Simulation summary

Ga-Zn-O in the amorphous phase (Ga:Zn at. ratio 2:1), Ga atom (bonded to 4 O; 3.58 Å from the defect) at an O vacancy holding one H (charge +1; as H on metal; the missing O was bonded to 3 Ga; nearest metals Ga at 1.8 Å, Ga at 1.9 Å, Ga at 2.8 Å, Ga at 3.5 Å and Ga at 3.7 Å) by LAK on r²SCAN geometries (remark: such values missed their lab check; a learned potential made the glass; includes a lasting rearrangement of the glass) => gallium-71 quadrupolar coupling C_Q 15.5 MHz
In-Ga-O in the amorphous phase (In:Ga at. ratio 1:5), Ga atom (bonded to 5 O; 3.37 Å from the defect) at an O vacancy (charge 0; the missing O was bonded to 3 Ga; nearest metals Ga at 1.5 Å, Ga at 1.5 Å, Ga at 3.4 Å, Ga at 3.7 Å and Ga at 3.7 Å) by LAK on r²SCAN geometries (remark: such values missed their lab check; a learned potential made the glass; includes a lasting rearrangement of the glass) => gallium-71 quadrupolar coupling C_Q 16.6 MHz